Calculated properties

At the r2SCAN level, Zn3SeS2 (Cc) shows a calculated energy band gap of 2.36 eV.
At the r2SCAN+rVV10 level, Pt(100) on top of Cu3NbSe4(100) shows a shortest distance across the interface of 2.40 Å and an interfacial dipole of 0.798 eV.
At the r2SCAN level, the (001) surface of Fe2Co3 (I4/mmm) shows an electron work function of 4.00 eV.
At the r2SCAN+rVV10 level, RuSe2(100) on top of InP(100) shows a work of interfacial separation of 1.35 J m⁻², a shortest distance across the interface of 2.51 Å and an interfacial dipole of 0.472 eV.
At the r2SCAN+rVV10 with HSE06 band edges level, P63/mmc MoS2(0001) on P-1 Mg2V2O7(001) shows a hole barrier from MoS2 into Mg2V2O7 of 2.46 eV and an electron barrier from Mg2V2O7 into MoS2 of -0.313 eV.
According to r2SCAN+rVV10 with HSE06 band edges, WSe2 on PtSe2 has an electron barrier from PtSe2 into WSe2 of 0.523 eV.
At the HSE06 with spin–orbit coupling level, the Ge/Si1−xGex (x = 0.15625) heterojunction, coherently strained to (001)-oriented Si0.5625Ge0.4375 shows an electron barrier from Ge into Si0.84375Ge0.15625 of -0.529 eV, a hole barrier from Ge into Si0.84375Ge0.15625 of 0.748 eV, a calculated energy gap of Ge of 0.672 eV and a calculated energy gap of Si0.84375Ge0.15625 of 0.891 eV.
At the r2SCAN+rVV10 level, LaRh2(110) on top of LiB3O5(100) (remark: this method failed a lab check: work of separation) shows a work of interfacial separation of 1.26 J m⁻².